Simulation summary

According to HSE, substitutional I on the As site (IAs) in cubic GaAs (charge +2) has a distance from I to Ga (the 4 nearest Ga) of 2.84 Å and a stretching force constant between I and Ga (the 4 nearest Ga) of 1.3 eV/Å².